{"compound": "low-density a-InGaZnO4 model with ρ = 5.24 g·cm⁻³", "system": "Zn atom (bonded to 4 O; 2.47 Å from the defect) at interstitial H (charge +1; as a hydroxyl; nearest metals Ga at 2.3 Å, Zn at 2.5 Å, In at 2.6 Å, Ga at 2.8 Å and Zn at 3.4 Å)", "method": "DFT (r2SCAN)", "remark": "not checked against measurements; a learned potential made the glass; includes a lasting rearrangement of the glass; without the cell's charged background, about 0.2 eV higher per unit of positive charge; with the core hole its sign may differ", "initial-state ΔBE(Zn 1s) vs. the Zn mean in the defect-free film [eV]": -0.11, "defect-induced initial-state shift in the Zn 1s binding energy of the same atom [eV]": 0.13}